When CaAg2S2 [P-3m1, #164] is calculated with LDA (VWN), the hole conductivity effective mass (directional harmonic mean) is 0.334 m_0.
When Ba2TaO4 [I4/mmm, #139] (at 4 GPa) is calculated with SevenNet-0 (machine-learned potential) (remark: without LO-TO splitting), the highest-frequency Γ mode without LO–TO splitting is 508 1/cm.
When V5TaIr2 [P-4m2, #115] is calculated with r2SCAN, the E_f is -0.53 eV/atom.
When HfPd2Si [P63/mmc, #194] (on the lattice of HfPd2Al) is calculated with HSE06, the theoretical E_gap is 0.00 eV.
We ran rVV10 on Hg3GeSe4 [C2, #5] and found that its bulk modulus B is 23 GPa.
We ran PBEsol on GaIn2P3 [Imm2, #44] and found that its lowest optical-branch frequency at the BZ center (negative for an imaginary mode) is 67.18 1/cm, its mean phonon thermal conductivity κ_ph at a temperature of 300 K is 39.72 W/m·K and its isotopically pure lattice thermal conductivity κ_pure at 300 K, averaged over x, y and z is 40.50 W/m·K.
We ran mBEEF on K2AuCoO4 [Pm, #6] and found that its net magnetization is 0.00 Bohr magnetons per atom.
We ran HSE06 on Ca2FeAgO6 [R-3, #148] and found that its net magnetization is 0.42 Bohr magnetons per atom.
When CuZnBi [Cmcm] is calculated with r²SCAN+rVV10 (remark: doubtful: two programs disagree under rVV10), the unit cell dimension b is 19.23 Å.
When LiAgAl2Te2Se2 [C2, #5] is calculated with r2SCAN (remark: doubtful), the hole conductivity effective mass (directional harmonic mean) is 0.639 m_0.
We ran rev-vdW-DF2 on Mg2TaAlB8 [P6/mmm, #191] and found that its atomic volume is 9.2 Å³ per atom.
When CaO [Cmcm] is calculated with PBEsol, the E_f is -2.96 eV/atom. Measurements on CaO (cubic, Fm-3m) find a formation enthalpy of -634.9 kJ/mol (298 K).